DFT results

## AlBa2EuO5 [P21]
r²SCAN results
Ba 5p electron count per atom (filled states): 5.9
occupied Ba 5p band center relative to the valence band maximum: -11.93 eV
Eu 5d electron count per atom (filled states): 1.3
occupied Eu 5d band center relative to the valence band maximum: -3.03 eV
Eu 4f electron count per atom (filled states): 6.2
occupied Eu 4f band center relative to the valence band maximum: -1.06 eV

## NbNi12Sn3 [P4/mmm]
r²SCAN results
free-carrier plasma frequency: 2.02 eV
√⟨v_F²⟩: 2.95 ×10⁵ m/s
resistivity–mean free path product (ρλ): 36.7 ×10⁻¹⁶ Ω m²
lowest free-carrier plasma energy: 1.16 eV
largest principal plasma frequency: 2.33 eV
figure of merit ρλ along the optimal transport axis: 27.3 ×10⁻¹⁶ Ω m²